Computed values

With r²SCAN+U, we obtain for copper(II) molybdate (CuMoO4) in P21/c (temperature: 150) (remark: without scattering by spins) a lattice thermal conductivity in its best direction at 150 K by the Boltzmann equation in r2SCAN+U of 3.04 W/(m K), a mean lattice thermal conductivity with one isotope of each element at 150 K by the Boltzmann equation in r2SCAN+U of 1.71 W/(m K), a lattice thermal conductivity along a at 150 K by the Boltzmann equation in r2SCAN+U of 3.00 W/(m K), a lattice thermal conductivity along b at 150 K by the Boltzmann equation in r2SCAN+U of 1.06 W/(m K) and a lattice thermal conductivity along c at 150 K by the Boltzmann equation in r2SCAN+U of 1.11 W/(m K).